Calculated properties

atomic I adsorbed on Si-terminated IrSi(011) (axes b < a < c) precovered with 19.1 Ir per nm², 1.57 nm² cell / rev-vdW-DF2 (remark: the surface itself rearranges) / sum of net atomic Bader charges over the adsorbate: 0.06 e / work function shift upon adsorption: -0.24 eV / highest harmonic vibrational frequency of the adsorbate: 113 cm-1
isolated Os⁰–Ir⁰ atom pair, head-on approach along the lowest potential curve found, at the stated c.m. energy / scalar-relativistic Hartree-Fock (remark: not checked against measurements) / minimum internuclear distance at a collision energy of 1000 eV: 0.772 angstrom / minimum internuclear distance at a collision energy of 3000 eV: 0.585 angstrom
amorphous In-Ga-Zn-O (In:Ga:Zn = 3:1:1), O atom (bonded to 3 In; 2.82 Å from the defect) at interstitial H (charge -1; as H on metal; nearest metals In at 1.8 Å, In at 1.9 Å, In at 3.1 Å, In at 3.3 Å and Ga at 3.4 Å) / r2SCAN (remark: not checked against measurements; a learned potential made the glass; usually not the lowest form at this charge; without the cell's charged background, about 0.2 eV higher per unit of positive charge; with the core hole its sign may differ) / initial-state O 1s core-level binding energy shift relative to the O average in the defect-free film: -0.05 eV / defect-induced initial-state shift in the O 1s binding energy of the same atom: -0.28 eV
HF attack on a GeH<sub>2</sub>(SiH<sub>3</sub>)-SiH<sub>3</sub> cluster representing SiGe with Ge–Si bond rupture in aqueous medium, no extra explicit H2O, [etchant] = 1 M, direct route, no adduct / B3LYP-D4/C-PCM (remark: this method missed its lab check; ωB97M-V's barriers for Ge and SiGe are far above those from measured etch rates) / ΔG(lower → upper point) at T = 25 °C using the barrier-determining pair from ωB97M-V: 185.3 kJ mol⁻¹
Pt single adatom on one-layer WS<sub>2</sub>, 1.5% biaxial stretch / transition-state theory on rev-vdW-DF2 with r2SCAN+rVV10's prefactor (remark: the same calculation in r2SCAN+rVV10 missed its lab check on barriers) / single-path hopping rate in the most favorable direction at 25 °C: 980 s⁻¹ / single-path hopping rate in the most favorable direction at 100 °C: 90000 s⁻¹ / single-path hopping rate in the most favorable direction at 250 °C: 1.6e+07 s⁻¹ / single-path hopping rate in the most favorable direction at 400 °C: 2.7e+08 s⁻¹
interstitial C atom close to the interface between SiO<sub>2</sub> and 4H-SiC(11-20), 1.3 Å into the amorphous SiO2 from interface 2, bonded to 1 C + 1 H + 1 O + 1 Si at charge +2, bonded to 1 O + 2 Si at charge -2 / HSE06 (remark: one site in one model; a metastable level; the defect moves or rebonds away from this site; this method missed its lab check; includes rebonding) / E<sub>opt</sub>(+2 → +1) above E<sub>V</sub> of 4H-SiC: 2.27 eV / ionic relaxation energy in charge state +1 after a vertical transition from charge state +2: 1.02 eV / 1D configuration coordinate offset ΔQ, charge states +2/+1: 11.1 amu^½ Å
adsorbed Cu monomer on a pseudomorphic Ag double layer on Ru(0001) / r2SCAN+rVV10 (remark: the adatom is metastable, as it's lower once it enters or rearranges the surface; the added element's arrangement is assumed) / d<sub>min</sub>(adatom–Ag) at the lowest-energy adsorption site: 2.51 angstrom / z<sub>ad</sub> − z<sub>top</sub>(clean) at the lowest-energy site: 1.98 angstrom / Bader charge in the ground-state adsorption site: 0.10 e / adatom local spin magnetic moment, magnitude, by Hirshfeld analysis at the energetically most favorable site: 0.00 μB
gas-phase conversion of TaCl<sub>5</sub> to Ta(CH<sub>3</sub>CH<sub>2</sub>O)Cl<sub>4</sub> via protonolysis by CH<sub>3</sub>CH<sub>2</sub>OH with release of HCl / CCSD(T)//ωB97X-D3(BJ) (remark: the same calculation in ωB97M-V missed its lab check on transition metals' reaction enthalpies) / ΔH<sub>r</sub>(T = 298 K): -44.9 kJ mol⁻¹
perovskite SrZrO<sub>3</sub> with 2 Y substituting for Zr and 1 O vacancy per 8 formula units, lowest-energy configuration found, zero stress, space group Pm / HSE06 on r2SCAN+rVV10 geometries (remark: not checked against measurements) / calculated E<sub>gap</sub>: 4.26 eV
a (001) superlattice of perovskite SrTiO3 and SrZrO3, 2 and 2 cation planes in turn, stress-free, space group Pmc21 / DD-PBE0 on r2SCAN+rVV10 geometries (remark: not checked against measurements) / calculated E<sub>gap</sub>: 4.49 eV
Ga<sub>7</sub>AlAs<sub>8</sub> (F-43m, #216), Ni<sub>Al</sub> center, alloy with an ordered atomic arrangement / r2SCAN with HSE06 band edges (remark: a charge may not be stable; this method missed its lab check) / lowest stable charge state: -2 e
HfZrO4 (Pc), Sc on Hf's site next to Y on Zr's site, polar orthorhombic phase, Hf and Zr in alternate (001) planes, charge -1, spin 1/2, about C1 symmetry, nucleus: Sc with 7 O at 2.11 to 2.33 Å, part of the defect, 2.12 Å from the atom with the most spin / HSE06 (remark: transition-metal guests' couplings missed their lab check; this charge is never the stable one) / Fermi contact hyperfine coupling of ⁴⁵Sc: -15.3 MHz / ⁴⁵Sc dipolar hyperfine coupling constant T (A<sub>∥</sub> = a<sub>iso</sub> + 2T): 0.24 MHz
dried amorphous SiO<sub>2</sub> surface with strained, exposed Si and a free OH density of 1.4 nm⁻², Zr atom (bonded to 4 N, and to O of the surface) of intact adsorbed Zr(NMe2)4, coverage = 0.69/nm2 / r2SCAN ΔSCF on r2SCAN+rVV10 geometries (remark: not checked against measurements; one small patch, and a learned potential made the glass; the surface is metastable, as it has a lower form; less sure for a transition metal in a compound) / Zr 3d5/2 chemical shift relative to Zr bonded to 4 N in gaseous Zr(N(CH3)2)4: 1.96 eV / initial-state part of the Zr 3d5/2 shift (relative to Zr bonded to 4 N in gaseous Zr(NMe2)4): 2.56 eV / final-state (screening) part of the Zr 3d5/2 shift (relative to Zr bonded to 4 N in gaseous Zr(NMe2)4): -0.60 eV
ZrN (Fm-3m, #225), constant hydrostatic P = −2 GPa, tension ∥ [100], other σ<sub>ij</sub> relaxed, σ and ε referenced to the state under P alone / r2SCAN (remark: past the first instability in r2SCAN) / frequency of the softest non-translational phonon mode in a small supercell under 10% tensile strain (negative values denote imaginary modes): -1.83 THz
am-HfO<sub>2</sub> with a surface OH concentration of 6.7 per nm², W atom (bonded to 6 Cl, and to O of the surface) of intact adsorbed WCl6, coverage = 0.84/nm2 / PBEsol ΔSCF on r2SCAN+rVV10 geometries (remark: not checked against measurements; one small patch, and a learned potential made the glass; at best metastable, as a reacted form is lower; a bond of the surface opens; less sure, as electrons probably drifted into a level that the hole pulls down; less sure for a transition metal in a compound) / W 4f7/2 XPS peak shift in binding energy, referenced to W with 6 bonded Cl neighbours in WCl<sub>6</sub> vapour: -3.10 eV
dissociation of adsorbed HCHO into adsorbed HCO and H on Rh(111) with 1.9 preadsorbed Cp ligands per nm², surface cell area 1.57 nm² / rev-vdW-DF2 (remark: this method missed its lab check on clean surfaces' barriers) / activation energy from the adsorbed reactant: 0.09 eV / reverse E<sub>a</sub> relative to isolated adsorbed products: 0.64 eV